Calculated properties

* Li_i in amorphous W64B20N16, relaxed from the largest voids, site-averaged: PBEsol on r2SCAN geometries (remark: not checked against measurements; a learned potential made the glass; the glass settled further at some sites) solution energy with bulk lithium as the reference state -0.41 eV
* Ni2Si (Pnma, no. 62), Zn(Ni) center, lowest-energy inequivalent site, rich limits bounded by the elemental phases or spontaneous vacancy formation, competing compounds not considered: PBEsol on r2SCAN geometries (remark: not checked against measurements) defect formation energy of dissolved Zn, Ni-rich chemical potentials, bulk Zn reference 1.25 eV, defect formation energy of dissolved Zn, Si-rich chemical potentials, bulk Zn reference 0.31 eV
* RuAl (Pm-3m, no. 221), La(Ru) center, element-rich limits at μi = μi(pure element) or where a vacancy formation energy reaches zero, other compounds neglected: r²SCAN (remark: not checked against measurements) defect formation energy of dissolved La, Ru-rich chemical potentials, bulk La reference 2.95 eV, defect formation energy of dissolved La, Al-rich chemical potentials, bulk La reference 1.53 eV
* Ru2Al3 (I4/mmm, no. 139), Ca(Ru) center, element-rich limits at μi = μi(pure element) or where a vacancy formation energy reaches zero, other compounds neglected: r²SCAN (remark: not checked against measurements) defect formation energy of dissolved Ca, Ru-rich chemical potentials, bulk Ca reference 3.76 eV, defect formation energy of dissolved Ca, Al-rich chemical potentials, bulk Ca reference 1.84 eV